Simulation summary

crystal & system & method & remark & result \\
\hline
RhCl(CO) adsorbed on Rh(211) precovered with 15.0 O per nm² & 1.07 nm² cell & rev-vdW-DF2 & this method missed its lab check on clean surfaces; the surface itself rearranges; the layer rearranges into a higher form than its reference, and a lower one may exist; the search may have missed a lower arrangement of the layer & formation energy with Rh(s), CH$_4$(g), H$_2$O(g), HCl(g) and H$_2$(g) as reference species 1.27 eV \\
Ir(C2H4)2Cp adsorbed on Ir(111) precovered with 1.9 (Cp) per nm² & A = 1.61 nm² & r²SCAN+rVV10//rev-vdW-DF2 & the same calculation in rev-vdW-DF2 missed its lab check on clean surfaces; the layer has a lower arrangement that the search missed & formation energy (against Ir(C2H4)2Cp(g)) -1.23 eV \\
Si on C's site near the interface of SiO2 on 4H-SiC(11-20) & 0.5 Å into the 4H-SiC from interface 1, at a site bonded to 4 Si, Fermi level at the VBM of 4H-SiC, against Si and graphite & HISS & one site in one model; includes a wider rearrangement of the stack; involves a charge that breaks a bond of the interface's own; not checked against measurements & formation energy of the defect with charge q = +1 2.99 eV; formation energy of the defect with charge q = -1 7.58 eV; formation energy of the defect with charge q = -2 10.87 eV \\
atomic H adsorbed on Si-terminated tetragonal WSi2(112) precovered with 4.8 CH per nm² & 1.24 nm² cell & RPBE//rev-vdW-DF2 & the same calculation in rev-vdW-DF2 missed its lab check on clean surfaces; the surface itself rearranges & energy of formation from H$_2$(g) -0.62 eV; weakening of adsorption relative to the clean surface (positive if weaker) -0.09 eV \\
RuH2(PF3)2 adsorbed on Al/Ru-terminated RuAl(110) & - & r²SCAN+rVV10//rev-vdW-DF2 & the same calculation in rev-vdW-DF2 missed its lab check; a bond is so stretched that an adsorbate may be little more than its pieces; a ligand is bound by another atom than usual; the slab's lower magnetic state isn't used & formation energy w.r.t. Ru(s) + HF(g) + PH$_3$(g) + H$_2$(g) -6.40 eV \\
cyclo[C(CHCH2)CHCHCHCH] adsorbed on Ru/Si-terminated CsCl-type RuSi(110) precovered with 14.4 Si per nm² & A = 0.97 nm² & optB88-vdW//rev-vdW-DF2 & the same calculation in rev-vdW-DF2 missed its lab check on clean surfaces; the surface itself rearranges; the layer rearranges into a higher form than its reference, and a lower one may exist & formation energy w.r.t. CH$_4$(g) + H$_2$(g) 7.04 eV; weakening of adsorption relative to the clean surface (positive if weaker) 0.05 eV \\
interstitial F in amorphous Ga-Zn oxide (Ga:Zn = 5:1) & mean over sites, Fermi level at the conduction band minimum, against ½F2 & HISS & a learned potential made the glass; not checked against measurements & formation energy at charge -1 -4.23 eV \\
N substituting for O near the a-HfO$_2$/a-InGaZn$_4$O$_7$ interface & 6.5 Å into the amorphous InGaZn4O7 from interface 2, at a site bonded to 1 Ga + 1 In + 2 Zn, Fermi level at the VBM of amorphous InGaZn4O7, against N2 molecules and O2 molecules & HSE & one site in one model; not checked against measurements & formation energy of the defect with charge q = 0 4.80 eV; formation energy of the defect with charge q = -1 6.22 eV \\
SiH$_2$CH$_3$* on Ni/Si-terminated NiSi(111) precovered with 7.8 Ni*/nm² & A = 1.16 nm² & rev-vdW-DF2 & this method missed its lab check on clean surfaces; a bond is so stretched that an adsorbate may be little more than its pieces; an adsorbed state may be short-lived & E$_f$ [CH$_4$(g)/SiH$_4$(g)/H$_2$(g) reference] -1.50 eV; weakening of adsorption relative to the clean surface (positive if weaker) -0.77 eV \\
AlH(acac) adsorbed on Al/Cu-terminated θ-CuAl2(101) & acac: acetylacetonate & r²SCAN+rVV10//rev-vdW-DF2 & the same calculation in rev-vdW-DF2 missed its lab check & formation energy w.r.t. Al(s) + CH$_4$(g) + H$_2$O(g) + H$_2$(g) 3.11 eV \\
SiH$_2$I_ad on the CoSi(100) facet terminated by both Co and Si and already bearing PF$_3$ at a surface density of 4.3 nm⁻² & A = 1.17 nm² & r²SCAN+rVV10//rev-vdW-DF2 & the same calculation in rev-vdW-DF2 missed its lab check on clean surfaces; the slab's lower magnetic state isn't used & E$_f$ [SiH$_4$(g)/HI(g)/H$_2$(g) reference] -1.72 eV; weakening of adsorption relative to the clean surface (positive if weaker) 1.31 eV \\
N on O's site near the interface of amorphous Al2O3 on amorphous InGaZn4O7 & 2.3 Å into the amorphous Al2O3 from interface 1, at a site bonded to 4 Al, Fermi level at the VBM of amorphous InGaZn4O7, against N2 molecules and O2 molecules & HSE & one site in one model; not checked against measurements & formation energy of the defect with charge q = +1 3.78 eV; formation energy of the defect with charge q = 0 5.50 eV; formation energy of the defect with charge q = -1 7.40 eV \\
COOH adsorbed on Al-terminated NiAl(100) & - & RPBE//rev-vdW-DF2 & the same calculation in rev-vdW-DF2 missed its lab check & E$_f$ [H$_2$O(g)/CH$_4$(g)/H$_2$(g) reference] 1.08 eV \\
CH2OH adsorbed on Ru(0001) precovered with 1.9 (MeCp) per nm² & 1.59 nm² cell & rev-vdW-DF2 & this method missed its lab check on clean surfaces & E$_f$ [CH$_4$(g)/H$_2$O(g)/H$_2$(g) reference] 0.88 eV \\
N_O defect near the interface of SiO$_2$ with the polar faces of GaN & 1.2 Å into the amorphous SiO2 from interface 2, the N face, (000-1), of GaN against SiO2, at a site bonded to 2 Si, Fermi level at the VBM of GaN, against N2 molecules and O2 molecules & HSE & one site in one model; not checked against measurements & formation energy of the defect with charge q = 0 4.19 eV; formation energy of the defect with charge q = -1 5.90 eV \\
vacant Si site near the interface between a SiO$_2$ overlayer and Si$_{0.75}$Ge$_{0.25}$(110) constrained to the in-plane lattice of Si & 0.8 Å deep on the Si$_{0.75}$Ge$_{0.25}$ side of interface 1, 1 O + 3 Si nearest neighbours, E$_F$ = E$_{VBM}$(Si$_{0.75}$Ge$_{0.25}$), referenced to elemental Si & HSE & one site in one model; includes a wider rearrangement of the stack; not checked against measurements & formation energy of the defect with charge q = +1 2.31 eV; formation energy of the defect with charge q = -1 2.79 eV; formation energy of the defect with charge q = -2 3.98 eV \\
H_i near the SiO$_2$/Si$_{0.5}$Ge$_{0.5}$(001) interface, Si$_{0.5}$Ge$_{0.5}$ strained to Si & 0.4 Å into the amorphous SiO2 from interface 2, bonded to 1 Si at charge +1, bonded to 1 Si at charge -1, Fermi level at the VBM of Si0.5Ge0.5, against H2 molecules & HSE & one site in one model; its rebonding leaves an atom further out short of a bond; not checked against measurements & formation energy of the defect with charge q = 0 1.34 eV \\
Ni(CH$_3$)Cl adsorbate on Ni$_2$Al$_3$(10$\bar{1}$1), Al-terminated & - & optB88-vdW//rev-vdW-DF2 & the same calculation in rev-vdW-DF2 missed its lab check & formation energy w.r.t. Ni(s) + CH$_4$(g) + HCl(g) + H$_2$(g) -2.23 eV \\
interstitial molecular N$_2$ in amorphous InGaZnO$_4$ quenched at 270 K/ps & located by a void, where at net charge 0 it sits as N$_2$ in molecular form, one N free of metal bonds and the other forming a 2.52 Å In–N bond, electron chemical potential at the CBM, referred to gaseous N$_2$ & HSE & a learned potential made the glass; not checked against measurements; without dispersion; one site in one model & formation energy at charge 0 1.11 eV \\
AlH(CH$_3$)_ad on the Al$_3$Sc(111) facet terminated by both Al and Sc and already bearing CH$_3$ at a surface density of 8.6 nm⁻² & A = 1.16 nm² & rev-vdW-DF2 & this method missed its lab check on clean surfaces; the layer rearranges into a higher form than its reference, and a lower one may exist & E$_{form}$ (ref. Al(s), CH$_4$(g)) 1.24 eV \\
interstitial H in the near-interface region of the Al$_2$SiO$_5$/GaN(0001) system & 5.0 Å into amorphous Al$_2$SiO$_5$ from interface 1 (Ga face, (0001), of GaN against Al$_2$SiO$_5$), bonded to 1 O at charge +1 and to 1 Si at charge -1, E$_F$ at the GaN VBM, vs. H$_2$ molecules & r²SCAN & one site in one model; not checked against measurements & formation energy of the defect with charge q = +1 -2.52 eV; formation energy of the defect with charge q = -1 2.64 eV \\
O_i close to the Si(001)–HfSiO$_4$ boundary & 0.8 Å into the amorphous HfSiO4 from interface 2, the lower (001) face of Si against HfSiO4, bonded to 2 Hf at charge 0, bonded to 1 Hf + 1 Si at charge -2, Fermi level at the VBM of Si, against O2 molecules & HSE & one site in one model; includes a wider rearrangement of the stack; the defect moves or rebonds away from this site; not checked against measurements & formation energy of the defect with charge q = 0 -2.57 eV \\
F on O's site in amorphous In-Zn oxide (In:Zn = 1:1) & at an O site originally bonded to Zn at 1.95 Å, In at 2.05 Å, In at 2.11 Å, Fermi level at the conduction band minimum, against ½F2 and ½O2 & HISS & a learned potential made the glass; not checked against measurements; one site in one model; includes a lasting rearrangement of the glass & formation energy at charge +1 -1.22 eV \\
Al(CH3CH(CH2)CH3)2Cp adsorbed on Al/Cu-terminated η2-CuAl(001) (axes b < c < a) & - & RPBE//rev-vdW-DF2 & the same calculation in rev-vdW-DF2 missed its lab check; an adsorbate's ring lies on the surface, and has nearly left its metal & formation energy E$_f$ with respect to Al(CH$_3$CH(CH$_2$)CH$_3$)2Cp(g) 0.46 eV; formation energy with Al(s), CH$_4$(g) and H$_2$(g) as reference states 13.31 eV \\